Calculated properties

According to PET-OMat-S (machine-learned potential), ZnCo<sub>2</sub>Sc<sub>2</sub> (space group Immm, no. 71) has a K<sub>0</sub> of 111 GPa.

At the rev-vdW-DF2 level, PtSi<sub>4</sub> (space group Ccce, no. 68) shows a calculated VBM–CBM gap of 0.0 eV.

At the SevenNet-l3i5 (machine-learned potential) level, PtAu4 (space group Immm) shows a formation energy from the elements of 0.0 eV/atom.

At the MACE-MPA-0 (machine-learned potential) level, Zr6RuS (space group P-1) shows a Hill-averaged shear modulus G<sub>H</sub> of 38.19 GPa, an aggregate Young's modulus Y (VRH) of 103.2 GPa, a Poisson's ratio (Voigt–Reuss–Hill average) of 0.351, a polycrystalline longitudinal sound velocity of 4.974 km s⁻¹, a v<sub>t</sub> (polycrystal) of 2.381 km s⁻¹ and a θ<sub>D</sub> from the mean sound velocity of 289.1 K.

At the HSE06 level, GaZnMn<sub>4</sub>N<sub>2</sub> (space group P-6m2, no. 187) shows an electronic DOS in a window of about ±0.2 eV centered on the Fermi energy of 0.240 states/eV per atom, a spin polarisation of the electronic states near the Fermi level of 45.82 % and a max. atomic spin moment m<sub>s</sub> of 4.059 μ_B.

According to HSE06, Al<sub>2</sub>Cr<sub>3</sub>MoC<sub>2</sub> (space group P3m1, no. 156) (+0.5% biaxial strain in the (10-10) plane) has an electronic DOS in a window of about ±0.2 eV centered on the Fermi energy of 0.333 states/eV per atom, a total energy per atom referenced to zero strain of 0.782 meV per atom and an average of the two in-plane principal stresses (tension taken as positive) of 2.332 GPa.

According to r2SCAN, CdO (space group Fm-3m) (+2% biaxial strain in the (001) plane) has a mass density of 7.922 g/cc, a mean nearest-neighbor separation of 2.318 Å, a shortest Cd nearest-neighbour distance of 2.318 Å, a largest Cd–ligand distance in the first coordination shell of 2.409 Å and a strain perpendicular to the (001) plane of -1.867 %. Experiment gives unstrained CdO (cubic, Fm-3m) a density of 8150 kg/m³, or 8.15 g/cm³ (298 K).

At the PET-OMat-S (machine-learned potential) level, TiTaSi<sub>4</sub> (space group P2/c, no. 13) (-0.75% biaxial strain in the (100) plane) shows a total energy per atom referenced to zero strain of 1.872 meV per atom and an average of the two in-plane principal stresses (tension taken as positive) of -2.784 GPa.